First-principles data

DFT (r2SCAN) run on Ag2Ga2Y5 (Cmce) finished: Ag-site V_zz = -7.30 ×10²¹ V/m², EFG asymmetry (Ag) = 0.33, Ga-site V_zz = 3.02 ×10²¹ V/m², EFG asymmetry (Ga) = 0.96, Ga quadrupolar coupling magnitude = 12.5 MHz, maximum gallium nuclear quadrupole resonance (NQR) frequency = 7.14 MHz